DFT results

1. NaZnAsO$_{4}$ (sodium zinc arsenate) (space group No. 82), [100] axis strained uniaxially by -1%: HSE06+BSE binding energy of the first direct exciton 0.786 eV, lowest optically allowed excitonic transition energy 4.485 eV, index of refraction n at a wavelength of 589 nm accounting for electron-hole attraction 1.776
2. HfScCu (space group P4/mmm): BEEF-vdW (remark: doubtful: the average over energy may be far from the value at the Fermi level itself, and can even change the other way) electronic density of states near the Fermi level (within about 0.2 eV) 1.392 states/eV per atom
3. Co$_{3}$In$_{2}$B$_{2}$ (space group No. 65): HSE06 hybrid DFT formation enthalpy 0.02 eV/atom
4. CuAgCdGeS$_{2}$Te$_{2}$ (space group No. 5): mTASK conduction-band effective mass 0.14 m_0
5. Sc$_{2}$GaAlN$_{4}$ (space group No. 82), (001) biaxial strain, ε = +1.6%: r2SCAN meta-GGA a-axis length 4.774 angstrom, c-axis lattice parameter 8.918 angstrom, density 3.965 g cm⁻³, mean NN distance 1.968 angstrom, shortest Ga nearest-neighbour distance 1.981 angstrom, maximum distance from Ga to its first-shell neighbors 1.981 angstrom
6. GaAl$_{6}$P$_{3}$As$_{4}$ (space group No. 12): r2SCAN meta-GGA formation enthalpy -0.27 eV/atom
7. RbCs$_{3}$KF$_{5}$ (space group No. 8): DFT (PBEsol) (remark: doubtful) hole effective mass (harmonic mean over directions) 4.554 m_0
8. KSmSe$_{2}$ (space group No. 166): HSE06 hybrid DFT average volume per atom 31.2 A^3/atom